Calculated properties

r²SCAN predicts that Au12Zn6Ge [R-3] has a shortest Au–Zn distance of 2.66 Å and a shortest Au–Ge distance of 2.94 Å.
r2SCAN+U predicts that CeHf2MoO8 [Cmmm] has a shortest Mo–O distance of 2.04 Å, a shortest Hf–O distance of 2.07 Å and a shortest Ce–O distance of 2.21 Å.
r2SCAN+rVV10 gives BaPb2S3 [Immm] a shortest Pb–S distance of 2.96 Å and a shortest Ba–S distance of 3.05 Å.
r2SCAN+rVV10 gives Sn4SbTe7 [P-3m1] a shortest Sn–Te distance of 2.95 Å and a shortest Sb–Te distance of 3.07 Å.
r2SCAN+rVV10 predicts that GdSeAt [Pmmn] has a shortest Gd–Se distance of 2.86 Å and a shortest Gd–At distance of 3.15 Å.
r2SCAN+rVV10 gives Rb3Ca2NpSe6 [C2/m] a shortest Np–Se distance of 2.78 Å, a shortest Ca–Se distance of 2.97 Å and a shortest Rb–Se distance of 3.37 Å.
r²SCAN gives AgPtIO6 [P-31c] a shortest I–O distance of 1.93 Å, a shortest Pt–O distance of 2.01 Å and a shortest Ag–O distance of 2.42 Å.
r²SCAN gives FePd5 [R32] a minimum Pd–Pd interatomic distance of 2.73 Å and a shortest Fe–Pd distance of 2.74 Å.